First-principles data

LDA run on Au2VCS (No. 187) finished: volume = 16 Å³ per atom